First-principles data

[r2SCAN] AgCuSn5Te7 (P1), (2-11) surface (remark: perhaps lowered by a distortion): surface energy γ = 0.24 J m-2
[r2SCAN] FeCuGa2 (Fm-3m): V/N = 12.8 Å³/atom
[HSE06] Y₃CuSiS₇ (P6₃, #173): calculated band gap = 2.73 eV
[r2SCAN+rVV10] (1 1 0)-oriented SrPbS₂ surface (P4/mmm, #123): E_vac − E_VBM = 4.22 eV
[HSE06] Cs₄SrHgF₈ (P4/mbm, #127): calculated band gap = 4.04 eV
[r2SCAN+rVV10] NaLiSrZnAs2 (P3m1): formation energy per atom = -0.88 eV atom⁻¹
[r2SCAN] Mg₅Zn₁₁O(OH)₁₅F₁₅ (P1, #1): bulk modulus B = 98 GPa
[vdW-DF3-opt2] (0001)-oriented TiNb₂S₆ surface (P6₃/mcm, #193): vacuum work function = 6.31 eV
[r2SCAN+rVV10] LiPd₂ScTe₂ (R3̄m, #166) (remark: with spin-orbit coupling): energy above the convex hull of competing phases = 81 meV atom⁻¹
[DD-r2SCANH with spin-orbit coupling] HgCdBe3Se5 (Cc): DD-r2SCANH minimum direct gap minus fundamental gap = 0.00 eV
[r2SCAN+rVV10] (101̄1)-oriented Li₅Si₂ surface (R3̄m, #166): vacuum work function = 2.52 eV
[r2SCAN] Lu₇Zr₈N₁₆ (R3̄m, #166): calculated band gap = 0.00 eV
[r2SCAN] Ba3HfSn2O9 (P4/mmm), (101) surface: surface energy γ = 1.37 J m-2
[r2SCAN] Pr₂Ni₁₇ (P6₃/mmc, #194) (remark: 4f levels left out): calculated band gap = 0.00 eV
[r2SCAN+rVV10] Ba10Au3I17 (P21/m), (10-1) surface: surface energy γ = 0.35 J m-2
[r2SCAN] Sc₂TeS₂ (Immm, #71) (remark: another defect is cheaper): lowest formation energy of an AB + BA antisite defect pair = 3.07 eV
[r2SCAN+rVV10] (0001)-oriented rhombohedral BiAlO₃ surface: surface energy γ = 1.49 J m-2
[r2SCAN] Ta₂CdC (P3̄m1, #164): G = 95 GPa, Young's modulus E = 241 GPa
[r2SCAN] Sc₂MoGaC₂ (P6₃/mmc, #194): magnetization M = 0.00 μ_B/atom
[r2SCAN+U+rVV10] PbMoSbO₄ (P4₂/m, #84): formation energy per atom = -1.64 eV atom⁻¹
[r2SCAN] BaMg2Ga2N4 (P4/m), (130) surface: surface energy γ = 1.10 J m-2
[r2SCAN] BaPd2Sn (Pnma), (102) surface: vacuum work function = 2.87 eV
[r2SCAN+rVV10] NaLa₂FeO₆ (P2₁/c, #14): G = 59 GPa, Young's modulus E = 151 GPa
[r2SCAN+rVV10] LiGa₃As₂Te₂ (F4̄3m, #216): calculated density = 5.06 g/cc, energy above the convex hull of competing phases = 96 meV atom⁻¹, E_coh per atom = 3.21 eV atom⁻¹
[r2SCAN+D4] (0 0 1)-oriented NdTe₃ surface (P2₁/m, #11): surface energy γ = 0.17 J m-2
[r2SCAN] Li₁₁Mg₆Al₁₅As₄Se₈S₂₀ (P4̄2m, #111): calculated hydrostatic band-gap deformation potential (∂Eg/∂ ln V) = 1.07 eV, pressure coefficient of the energy gap (dE_g/dp) = -20.9 meV per GPa, calculated change in the minimum direct gap per unit volumetric strain = 0.83 eV
[r2SCAN+U] K₂Li₃MnO₄ (I4₁/acd, #142): calculated density = 2.69 g/cc, energy above the convex hull of competing phases = 23 meV atom⁻¹
[r2SCAN] Ta2CSb2 (P-3m1): G = 31 GPa, Young's modulus E = 78 GPa
[r2SCAN] YFe₅Sn (P4/nmm, #129): formation energy per atom = -0.13 eV atom⁻¹
[r2SCAN] thortveitite-type Cd₂V₂O₇: bulk modulus B = 95 GPa
[a learned potential (on structures that it relaxed and DFT didn't)] pyrochlore Cd₂Sb₂O₇, ion: Cu, by: interstitial, directions: 1: copper interstitial migration energy along the most favorable pathway (machine-learning potential) = 2.43 eV
[r2SCAN] Li4Sc3Zr7Ir8Cu3Sn6Sb4 (P2), (10-1) surface (remark: may be polar): surface energy γ = 1.58 J m-2